melt-quenched amorphous InGaZnO4 (quench rate 3 K/ps), O atom (bonded to 1 In, 1 Ga and 1 Zn; 3.10 Å from the defect) at an O vacancy holding one H (charge -1; as H on metal; the missing O was bonded to 2 In and 1 Zn; nearest metals In at 1.8 Å, In at 1.8 Å, Zn at 2.0 Å, Ga at 3.0 Å and Ga at 3.4 Å) by LAK on r²SCAN geometries (remark: such values missed their lab check; a learned potential made the glass; metals trap two of the electrons, and in HSE06 such forms are almost never as stable as charge +1) → quadrupole coupling C_Q of ¹⁷O 3.80 MHz